[rev-vdW-DF2] CoSi(100) slab with one Ir atom substituted at the Si site 0.6 Å below its Co/Si-terminated surface: height of Ir above the clean surface's top atoms = -0.64 Å, displacement of Ir from the lattice site = 0.07 Å, distance from Ir to the nearest Co = 2.35 Å, distance from Ir to the nearest Si = 2.61 Å, Bader charge of Ir = -0.56 e, largest displacement of a host atom = 0.15 Å